DFT results

| Formula | Space group | System | Functional | Remark | Defect formation energy [eV] |
|---|---|---|---|---|---|
| NaLiMnS2 | #1 | neutral Li-on-Na antisite defect (Li_Na), 30-atom host supercell, chemical potentials taken from the elemental phases | mBEEF | doubtful: it includes the strain energy of another functional's geometry | 0.0 |
| Ta3W3Mo | #8 | neutral Ta vacancy (V_Ta) (site 3 of 3), 28-atom host supercell, chemical potentials taken from the elemental phases | PBEsol | - | 4.0 |
| Zr4TiIn5 | #123 | neutral Ti vacancy (V_Ti), 40-atom host supercell, chemical potentials taken from the elemental phases | SOGGA | doubtful: it includes the strain energy of another functional's geometry | 1.2 |
| Mn2Cr3FeO8 | #166 | neutral Fe-on-Mn antisite defect (Fe_Mn), 28-atom host supercell, chemical potentials taken from the elemental phases | MS0 | doubtful: it includes the strain energy of another functional's geometry | 1.6 |
| K2Ag2TiS4 | #21 | neutral O interstitial (O_i), 36-atom host supercell, chemical potentials taken from the elemental phases | r2SCAN | - | -0.7 |
| Ag6InGa8 | R-3 | neutral Ag vacancy, 30-atom cell, from the pure elements | PBEsol | - | 0.5 |
| Sc3Pt2Sn3 | #157 | neutral Sc vacancy (V_Sc), 24-atom host supercell, chemical potentials taken from the elemental phases | r2SCAN | - | 2.6 |
| Ti2NbSi6 | C222 | neutral Nb-on-Si antisite (10-fold site), 36-atom cell, from the pure elements | HSE06 | doubtful: it includes the strain energy of another functional's geometry | 2.0 |
| FePt6Ni5 | Cmmm | neutral Pt vacancy (next to 2 Fe, 6 Ni and 4 Pt), 36-atom cell, from the pure elements | r2SCAN+rVV10 | doubtful: it includes the strain energy of another functional's geometry | 2.0 |
| MgRhGa | #157 | neutral Rh vacancy (V_Rh) (next to 6 Ga and 3 Mg), 27-atom host supercell, chemical potentials taken from the elemental phases | r2SCAN+rVV10 | doubtful: it includes the strain energy of another functional's geometry | 1.6 |
| HfSn3O8 | #8 | neutral interstitial O (O_i), 36-atom host supercell, chemical potentials taken from the elemental phases | r2SCAN+D3(BJ)-ATM | - | 1.4 |
| EuBrI | #62 | neutral Br vacancy (V_Br), 24-atom host supercell, chemical potentials taken from the elemental phases | HSE06 | doubtful: it includes the strain energy of another functional's geometry | 3.6 |
| Y6RuO12 | #148 | neutral O vacancy (V_O) (next to 1 Ru), 38-atom host supercell, chemical potentials taken from the elemental phases | SevenNet-l3i5 (machine-learned potential) | - | 1.6 |
| Sr3PtIn3Sn2 | #157 | neutral In vacancy (V_In), 27-atom host supercell, chemical potentials taken from the elemental phases | r2SCAN+rVV10 | doubtful: it includes the strain energy of another functional's geometry | 1.6 |
| MgHgZn4Te6 | #8 | neutral Cu interstitial (Cu_i), 36-atom host supercell, chemical potentials taken from the elemental phases | PBEsol | doubtful | 1.6 |
| Ca3Cu7Zn2 | #12 | neutral Cu vacancy (V_Cu) (6-fold site), 36-atom host supercell, chemical potentials taken from the elemental phases | HSE06 | doubtful: it includes the strain energy of another functional's geometry | 1.0 |
| MnAu14Ge | #38 | neutral Au vacancy (V_Au) (site 7 of 7), 32-atom host supercell, chemical potentials taken from the elemental phases | HSE06 | doubtful: it includes the strain energy of another functional's geometry | 0.5 |
| NbIrCo4 | #216 | neutral Co vacancy (V_Co), 24-atom host supercell, chemical potentials taken from the elemental phases | r2SCAN | - | 1.3 |
| In2Al5P2As5 | #8 | neutral P-on-In antisite defect (P_In) (next to 4 As), 42-atom host supercell, chemical potentials taken from the elemental phases | HSE06 | doubtful: it includes the strain energy of another functional's geometry | 2.4 |
| RhCo3Sb12 | #148 | neutral Co-on-Sb antisite defect (Co_Sb) (next to 2 Co), 32-atom host supercell, chemical potentials taken from the elemental phases | r2SCAN+rVV10 | doubtful: it includes the strain energy of another functional's geometry | 3.1 |
| Mg2Cd2S3Te | #65 | neutral Cd-on-Mg antisite defect (Cd_Mg), 32-atom host supercell, chemical potentials taken from the elemental phases | HSE06 | doubtful: it includes the strain energy of another functional's geometry | 1.6 |
| V3Mo2 | R-3m | neutral V-on-Mo antisite, 35-atom cell, Mo-rich | PBEsol | - | 0.5 |
| TiCu6GeSe8 | #119 | neutral Cu-on-Se antisite defect (Cu_Se) (next to 3 Cu and 1 Ge), 32-atom host supercell, chemical potentials taken from the elemental phases | LDA | doubtful: it includes the strain energy of another functional's geometry | 2.5 |
| CsGdCdSe3 | #63 | neutral Cd vacancy (V_Cd), 36-atom host supercell, chemical potentials taken from the elemental phases | PBEsol | - | 3.1 |